DFT results

1. N on O's site near the interface of amorphous Al2O3 on amorphous InGaZn4O7, 6.4 Å into the amorphous InGaZn4O7 from interface 1, at a site bonded to 1 Ga + 1 In + 2 Zn: TASK (remark: one site in one model; one charge is only metastable; the glass itself may hold the carrier; includes a wider rearrangement of the stack; not converged with the cell's size; the same calculation in HSE06 missed its lab check) ε(+4/+3) − E_VBM, a-InGaZn4O7 -0.53 eV